DFT results

Compound & System & Functional & Remark & Average reaction energy per adsorbate (uncoated surface and gas as reference, negative = favourable) [eV] & Reaction energy per unit area relative to the uncoated surface and gas-phase molecules (negative = favorable) [eV/nm²] & Substrate workfunction (WF) before SAM deposition [eV] \\
\hline
clean copper (100) surface & ordered monolayer of the phosphonic acid C18H39O3P (R-PO(OH)2 → RPO3* + H2, R = octadecyl), areal density 5.26 nm⁻², 2-molecule supercell & rev-vdW-DF2 & not checked against measurements & -1.79 & -9.4 & 4.82 \\